Co diffusing along the (20-21)[1-210] STGB of hcp Ru
functional: RPBE
remark: the same calculation in r2SCAN missed its lab check
activation energy including any defect formation (along [1-210]): 3.02 eV
activation energy including any defect formation (along [10-1-4]): 4.02 eV
activation energy in the easiest direction minus the bulk's: -1.56 eV
activation energy in the easiest direction minus the bulk's, plus the segregation energy: -1.85 eV